First-principles data

α-cristobalite SiO2(101) with 4.9 single silanols per nm², band of the O-H stretch of weakly hydrogen-bonded OH bonded to Si (the 3rd highest in wavenumber of 3 such; one mode per cell) at the reacting site after the step Hf-O-H* + TiCl4 → Hf-O-TiCl3* + HCl (earlier: HfCl4 binds at O-H and loses Cl as HCl, then H2O replaces the grafted group's Cl with OH, releasing HCl (three times)), 1.6 nm² cell | r2SCAN+rVV10 (remark: such values missed their lab check in r2SCAN+rVV10; the product may have lower forms) | harmonic wavenumber 3614 cm-1 | harmonic wavenumber with D in place of H 2632 cm-1